DFT results

Task: estimate the HSE06 result for PbSn2ZnSe2S2 (space group P1) (remark: doubtful: it includes the strain energy of another functional's geometry).
Answer: formation energy referenced to the Cm phases of PbSn$_2$ZnS$_4$ and PbSn$_2$ZnSe$_4$ 3.467 meV atom⁻¹